Compound	Symmetry	Functional	Remark	Effective mass of electrons [m_0]
rhombohedral Pb2Sn2SeTe3	No. 166	MS1	doubtful: the gap is so narrow that the bands may be inverted	0.11
triclinic ZnAl2SeTe3	No. 1	r²SCAN+SOC	-	0.23
tetragonal MgZnSi2Sb4	No. 82	N12	doubtful	0.16
tetragonal RbCsMgBr4	No. 107	r2SCAN	-	0.37